First-principles data

r2SCAN predicts that Au6Zr2Hf (space group C2/m) has a η of the EFG at Hf of 0.51.

r2SCAN predicts that Ta3IrAl2C (space group Fd-3m) has a η of the EFG at Ta of 0.33, a principal EFG component V_zz at the Ir site of -10.2 ×10²¹ V/m² and a η of the EFG at Ir of 0.00.

r2SCAN gives MoIr5 (space group Cmmm) a η of the EFG at Mo of 0.30.

r2SCAN predicts that Ir3Rh2Y2B4 (space group Fmmm) has a η of the EFG at Rh of 0.42.

r2SCAN predicts that Pt3NbTa2 (space group Pmma) has a η of the EFG at Ta of 0.53 and a η of the EFG at Nb of 0.54.

r2SCAN gives AlPtTh (space group P-62m) a η of the EFG at Th of 0.22.

r2SCAN predicts that Nb2Co3Ir (space group P63/mmc) has a η of the EFG at Nb of 0.44 and a η of the EFG at Co of 0.19.

r2SCAN predicts that Sn3Pt4MnBa2 (space group P-4m2) has a η of the EFG at Ba of 0.17.